Computed values

Calculations on the (110) surface of WMoSi4 (space group Cmme) (3.9 Å film) with PBE yield a density of states within about 0.2 eV of the Fermi level of 0.620 states/eV per atom.

With PBEsol, we obtain for phosphorus substituting for selenium in a sheet of MoSe$_2$ (molybdenum(IV) selenide) (4.17% P) a largest spin moment on one atom of 0.110 μB.